crystal & symmetry & method & remark & formation energy from the elements [eV per atom] & measured \\
\hline
rhombohedral Cd5 S4 Se1 & R3m, #160 & PET-OMAD-S (machine-learned potential) & - & -0.62 & - \\
GdB6 & Pm-3m & MACE-MPA-0 (machine-learned potential) & - & -0.47 & - \\
rhombohedral Al1 Se3 Y1 & R3c, #161 & MACE-MPA-0 (machine-learned potential) & - & -1.25 & - \\
monoclinic Fe2 Mn1 & C2/m, #12 & rSCAN & doubtful: it includes the strain energy of another functional's geometry & 0.29 & - \\
hexagonal C1 Ge2 Sn1 & P-6m2, #187 & PW91 & - & 0.52 & - \\
monoclinic S2 Se1 Zn3 & Cc, #9 & PET-OMAD-S (machine-learned potential) & - & -0.77 & - \\
orthorhombic O2 Si1 & C2221, #20 & GGA-PBEsol & - & -2.88 & O2 Si1 (phase not stated): formation enthalpy -910.7 kJ/mol (298 K) \\
YIr5 & P6/mmm & r²SCAN & - & -0.30 & - \\
orthorhombic As2 Ga2 P3 Sb3 & Imm2, #44 & GGA-PBE & - & -0.02 & - \\
rhombohedral Ba2 Ni1 O6 Te1 & R-3m, #166 & PBE+U & - & -2.31 & - \\
tetragonal Ge1 O4 Ti1 & I41md, #109 & rSCAN & doubtful: it includes the strain energy of another functional's geometry & -2.52 & - \\
rhombohedral As10 Cu4 Sn1 & R3m, #160 & GGA-PBE & - & 0.04 & - \\
rhombohedral Li1 Na1 Nb1 S6 Ta1 & R3, #146 & MACE-MPA-0+D3(BJ) (machine-learned potential) & - & -0.99 & - \\
AgLiTa2O6 & R3 & optB88-vdW & doubtful: it includes the strain energy of another functional's geometry & -2.66 & - \\
Sn3C5Si4 & P3m1 & GGA-PBEsol & - & 0.82 & - \\
trigonal Mo1 Se2 Te2 V1 & P3m1, #156 & LDA & doubtful: it includes the strain energy of another functional's geometry & -0.49 & - \\
trigonal B1 C1 Nb4 S2 & P-3m1, #164 & GGA-PBEsol & - & -0.97 & - \\
orthorhombic O6 Sn1 Sr1 Ti2 & Amm2, #38 & SevenNet-l3i5 (machine-learned potential) & - & -2.70 & - \\
BaHgO2 & R-3m & GGA-PBE & - & -1.62 & - \\
PdNi2Si3 & P4mm & MACE-MPA-0 (machine-learned potential) & - & -0.43 & - \\
CdZnW2O8 & P2 & r²SCAN & doubtful: it includes the strain energy of another functional's geometry & -2.07 & - \\
rhombohedral C1 Hf1 N1 V1 & R3m, #160 & r²SCAN & doubtful: it includes the strain energy of another functional's geometry & -1.20 & - \\
tetragonal Ge1 O8 Si2 Sr2 & P4bm, #100 & r²SCAN & doubtful: it includes the strain energy of another functional's geometry & -2.89 & - \\
orthorhombic Co2 Ir1 Ni1 & Pmm2, #25 & r²SCAN & doubtful: it includes the strain energy of another functional's geometry & -0.01 & - \\